[r2SCAN+rVV10] HgK2Cl4 (Pbam): energy of formation = -1.69 eV/atom
[hybrid DFT (HSE06)] AlBeB (F-43m): energy of formation = -0.09 eV/atom
[DFT (LDA)] PdMgI4 (P-1): energy of formation = -0.60 eV/atom
[r2SCAN+rVV10] Bi4Ti (P4/mcc): energy of formation = -0.05 eV/atom
[HSE06+D3] InKBr2 (Cmcm): energy of formation = -1.30 eV/atom
[DFT (r2SCAN)] MgScCrS4 (Imma): energy of formation = -1.63 eV/atom
[DFT (r2SCAN)] Be4B (I4/m): energy of formation = 0.32 eV/atom; vs lab value: Be4B (P4/nmm): formation enthalpy -18.8 kcal/mol (298 K)
[r2SCAN+rVV10] ZrSe2O6 (Pa-3): energy of formation = -1.80 eV/atom; vs lab value: ZrSe2O6 (phase not stated): formation enthalpy -1609.5 kJ/mol (298.15 K, HF solution calorimetry)
[r2SCAN+rVV10] ZnFe4Ta2Si (P4/mmm): energy of formation = -0.16 eV/atom
[DFT (r2SCAN)] Zn2Ag3Fe3 (P4/mmm): energy of formation = 0.02 eV/atom
[DFT (r2SCAN)] Pb2MgWO6 (Pnma): energy of formation = -2.10 eV/atom
[r2SCAN+rVV10] MgAlBO6C (P2/c): energy of formation = -2.60 eV/atom